First-principles data

1. ordered Cd$_{0.8}$Hg$_{0.2}$Se$_{0.2}$Te$_{0.8}$ (Cm): PBEsol lowest optical phonon at the zone centre (negative if imaginary) 22.71 cm⁻¹
2. Cu$_{2}$GeS$_{3}$ (010) (Imm2), thickness t = 16.5 Å: PBEsol surface energy 0.39 J/m2
3. MoCo2Ni (I-4m2): PBEsol lowest optical phonon at the zone centre (negative if imaginary) 183.1 cm⁻¹
4. Pd$_{14}$MnMg (P4/mmm), neutral $\mathrm{V_{Pd}}$ center (site 2 of 5), 32-atom cell, μ$_{i}$ = μ$_{i}$(pure element): r²SCAN+rVV10 (remark: doubtful: it includes the strain energy of another functional's geometry) formation energy 1.44 eV
5. Ta6CrRu (I4/mmm), (100) surface, 4.5 Å film: r²SCAN+rVV10 surface energy 3.12 J/m2
6. PdCaP (Pmc2$_{1}$): LDA (remark: doubtful: it includes the strain energy of another functional's geometry) formation energy -1.08 eV/atom
7. CuBC$_{4}$N$_{4}$ (P$\bar{4}$3m): GW (G0W0 from r²SCAN) calculated band gap 5.05 eV
8. Zr$_{2}$HfS$_{4}$Se$_{2}$ (P$\bar{3}$m1), neutral $\mathrm{Se_{S}}$ center (next to 3 Zr), supercell size: 36 atoms: HISS+SOC calculated widest gap near the Fermi level 1.328 eV, calculated gap between filled and empty levels 1.328 eV